With LDA, we obtain for Ca$_7$In$_3$O$_2$ [Cmmm] a D(E) averaged from about 0.4 eV below to about 0.4 eV above E$_F$ of 0.362 states/eV per atom. With PBEsol, we obtain for oxygen substituting for nitrogen (site 4 of 4) in Ti$_5$Ta$_3$N$_4$ [P4mm] (substitution level 1/16) a D(E) averaged from about 0.4 eV below to about 0.4 eV above E$_F$ of 0.733 states/eV per atom. With SCAN+rVV10, we obtain for CaMgCu [P31m] a D(E) averaged from about 0.4 eV below to about 0.4 eV above E$_F$ of 0.572 states/eV per atom. With PBEsol, we obtain for nickel substituting for platinum (site 1 of 7) in Ru$_5$Pt$_7$ [Cm] (substitution level 1/21) a D(E) averaged from about 0.4 eV below to about 0.4 eV above E$_F$ of 1.057 states/eV per atom. Calculations on a neutral ruthenium vacancy (next to 6 Al and 3 U) in URuAl [P$\bar{6}$2m] (27-atom host supercell) with r²SCAN yield a D(E) averaged from about 0.4 eV below to about 0.4 eV above E$_F$ of 1.133 states/eV per atom, a spin polarization near the Fermi level of 39.71 %, a total magnetic moment per cell of 16.65 μB and a highest spin magnetic moment among all atomic sites of 1.898 μB. With PBEsol, we obtain for Mn$_2$CoIn [F$\bar{4}$3m] (remark: doubtful) a D(E) averaged from about 0.4 eV below to about 0.4 eV above E$_F$ of 0.735 states/eV per atom, a spin polarization near the Fermi level of 19.12 % and a highest spin magnetic moment among all atomic sites of 3.102 μB. Calculations on In$_4$AsSb$_3$ [P$\bar{1}$] with SCAN+rVV10 yield a D(E) averaged from about 0.4 eV below to about 0.4 eV above E$_F$ of 0.526 states/eV per atom. Calculations on BaLaO [P4/nmm] with r2SCAN+rVV10 yield a D(E) averaged from about 0.4 eV below to about 0.4 eV above E$_F$ of 1.090 states/eV per atom.